Computed values

Zr3AlN (space group Cmcm) by r2SCAN => elastic compliance constant s11 at T = 0 K 4.66 1/TPa, elastic compliance constant s22 at T = 0 K 5.81 1/TPa, elastic compliance constant s33 at T = 0 K 4.70 1/TPa, elastic compliance constant s12 at T = 0 K -1.62 1/TPa, elastic compliance constant s13 at T = 0 K -1.05 1/TPa, elastic compliance constant s23 at T = 0 K -1.40 1/TPa
Sc5Sn3 (space group #193) by r2SCAN => sum of the 0 K compliance matrix elements S11 and S12 5.00 1/TPa, elastic compliance constant s13 at T = 0 K -1.21 1/TPa, elastic compliance constant s33 at T = 0 K 8.24 1/TPa
ScGe2 (space group #63) by r2SCAN => elastic compliance constant s11 at T = 0 K 8.06 1/TPa, elastic compliance constant s22 at T = 0 K 11.7 1/TPa, elastic compliance constant s33 at T = 0 K 6.29 1/TPa, elastic compliance constant s12 at T = 0 K -3.37 1/TPa, elastic compliance constant s13 at T = 0 K -1.76 1/TPa, elastic compliance constant s23 at T = 0 K -1.74 1/TPa
Cu2SiS3 (space group Cmc21) by r2SCAN => elastic compliance constant s11 at T = 0 K 9.32 1/TPa, elastic compliance constant s22 at T = 0 K 9.42 1/TPa, elastic compliance constant s33 at T = 0 K 6.59 1/TPa, elastic compliance constant s12 at T = 0 K -3.64 1/TPa, elastic compliance constant s13 at T = 0 K -1.53 1/TPa, elastic compliance constant s23 at T = 0 K -1.66 1/TPa
Mn3B4 (space group #71) by r2SCAN => elastic compliance constant s11 at T = 0 K 2.07 1/TPa, elastic compliance constant s22 at T = 0 K 3.19 1/TPa, elastic compliance constant s33 at T = 0 K 2.13 1/TPa, elastic compliance constant s12 at T = 0 K -0.63 1/TPa, elastic compliance constant s13 at T = 0 K -0.29 1/TPa, elastic compliance constant s23 at T = 0 K -0.54 1/TPa
stannite Cu2CdSnS4 (space group I-42m) by r2SCAN => sum of the 0 K compliance matrix elements S11 and S12 13.5 1/TPa, elastic compliance constant s13 at T = 0 K -8.99 1/TPa, elastic compliance constant s33 at T = 0 K 23.3 1/TPa
C49 ZrSi2 by r2SCAN => elastic compliance constant s11 at T = 0 K 5.01 1/TPa, elastic compliance constant s22 at T = 0 K 6.50 1/TPa, elastic compliance constant s33 at T = 0 K 3.99 1/TPa, elastic compliance constant s12 at T = 0 K -1.69 1/TPa, elastic compliance constant s13 at T = 0 K -1.07 1/TPa, elastic compliance constant s23 at T = 0 K -0.99 1/TPa
Ba4Mn3O10 (space group #64) by r2SCAN+U => elastic compliance constant s11 at T = 0 K 6.04 1/TPa, elastic compliance constant s22 at T = 0 K 7.24 1/TPa, elastic compliance constant s33 at T = 0 K 7.99 1/TPa, elastic compliance constant s12 at T = 0 K -1.78 1/TPa, elastic compliance constant s13 at T = 0 K -1.44 1/TPa, elastic compliance constant s23 at T = 0 K -2.74 1/TPa
cinnabar-type HgSe by r2SCAN+rVV10 => sum of the 0 K compliance matrix elements S11 and S12 26.3 1/TPa, elastic compliance constant s13 at T = 0 K -9.66 1/TPa, elastic compliance constant s33 at T = 0 K 26.5 1/TPa
SrPtSb (space group #187) by r2SCAN+rVV10 => sum of the 0 K compliance matrix elements S11 and S12 5.09 1/TPa, elastic compliance constant s13 at T = 0 K -3.17 1/TPa, elastic compliance constant s33 at T = 0 K 19.5 1/TPa
SrAu2O4 (space group #88) by r2SCAN => sum of the 0 K compliance matrix elements S11 and S12 6.20 1/TPa, elastic compliance constant s13 at T = 0 K -1.96 1/TPa, elastic compliance constant s33 at T = 0 K 5.22 1/TPa
alpha-PbO (space group #129) by r2SCAN+rVV10 => sum of the 0 K compliance matrix elements S11 and S12 8.51 1/TPa, elastic compliance constant s13 at T = 0 K -6.96 1/TPa, elastic compliance constant s33 at T = 0 K 55.9 1/TPa
BaSi4O9 (space group #150) by r2SCAN => sum of the 0 K compliance matrix elements S11 and S12 4.15 1/TPa, elastic compliance constant s13 at T = 0 K -1.28 1/TPa, elastic compliance constant s33 at T = 0 K 5.23 1/TPa
Nb2SnC MAX phase by r2SCAN => sum of the 0 K compliance matrix elements S11 and S12 4.52 1/TPa, elastic compliance constant s13 at T = 0 K -2.27 1/TPa, elastic compliance constant s33 at T = 0 K 6.06 1/TPa
Y9In3N2 (space group #164) by r2SCAN => sum of the 0 K compliance matrix elements S11 and S12 6.24 1/TPa, elastic compliance constant s13 at T = 0 K -1.55 1/TPa, elastic compliance constant s33 at T = 0 K 7.93 1/TPa
zeta-Mn2N (space group Pbcn) by r2SCAN => elastic compliance constant s11 at T = 0 K 5.50 1/TPa, elastic compliance constant s22 at T = 0 K 5.30 1/TPa, elastic compliance constant s33 at T = 0 K 5.37 1/TPa, elastic compliance constant s12 at T = 0 K -1.43 1/TPa, elastic compliance constant s13 at T = 0 K -0.80 1/TPa, elastic compliance constant s23 at T = 0 K -1.20 1/TPa